At the level of a mean-field microkinetic model on optB88-vdW//rev-vdW-DF2 (worse than guessing on published processes), thermal atomic layer deposition of W on W(110) from WOF4 and (CH3)2NNH2, with WOF4 dosed first (doses: 10 Pa for 2 s then 100 Pa for 10 s, with 5 s purges) (remark: this model missed its lab check; saturation is unsure, as dense layers rebuild the surface; no growth of W, with solid C favoured; that may be false, as this functional puts deposition too far uphill; the outcome rests on a by-product's vapour pressure, which is very unsure) shows a net growth per cycle (GPC) of W at 200 °C of 0.00 atoms/nm².